Compound  System  Functional  Remark  Result
a 5-layer stack of WSe2 in AbA BaB AcA CaC AcA stacking  sites lettered from the bottom, anions in capitals  r²SCAN+rVV10  not checked against measurements  average electrostatic potential at the atoms of layer 5 relative to those of layer 4 (layers numbered from the bottom) -7.2 mV; number of electrons transferred per unit area from layer 4 to layer 5 above it 0.10 ×10¹² cm⁻²
an 8-layer stack of H-MoTe2 in AbA BcB CaC AbA BcB CaC AbA BcB stacking  sites lettered from the bottom, anions in capitals  r²SCAN+rVV10  not checked against measurements  average electrostatic potential at the atoms of layer 5 relative to those of layer 4 (layers numbered from the bottom) -52.9 mV; number of electrons transferred per unit area from layer 4 to layer 5 above it 1.57 ×10¹² cm⁻²; average electrostatic potential at the atoms of layer 6 relative to those of layer 5 (layers numbered from the bottom) -53.0 mV; number of electrons transferred per unit area from layer 5 to layer 6 above it 1.57 ×10¹² cm⁻²; average electrostatic potential at the atoms of layer 7 relative to those of layer 6 (layers numbered from the bottom) -52.7 mV; number of electrons transferred per unit area from layer 6 to layer 7 above it 1.56 ×10¹² cm⁻²
5-layer stack of WS2 in AbA BcB CbC BcB CbC stacking  registry given bottom first, anions in caps  r²SCAN+rVV10  not checked against measurements  average electrostatic potential at the atoms of layer 5 relative to those of layer 4 (layers numbered from the bottom) -6.9 mV; number of electrons transferred per unit area from layer 4 to layer 5 above it 0.07 ×10¹² cm⁻²
5-layer stack of BN in Ab Ba Cb Ba Ab stacking  registry given bottom first, anions in caps  r²SCAN+rVV10  not checked against measurements  average electrostatic potential at the atoms of layer 5 relative to those of layer 4 (layers numbered from the bottom) -22.5 mV; number of electrons transferred per unit area from layer 4 to layer 5 above it 0.17 ×10¹² cm⁻²
5-layer stack of MoS2 in AbA BcB CaC AbA BaB stacking  registry given bottom first, anions in caps  r²SCAN+rVV10  not checked against measurements  average electrostatic potential at the atoms of layer 5 relative to those of layer 4 (layers numbered from the bottom) -8.7 mV; number of electrons transferred per unit area from layer 4 to layer 5 above it 0.05 ×10¹² cm⁻²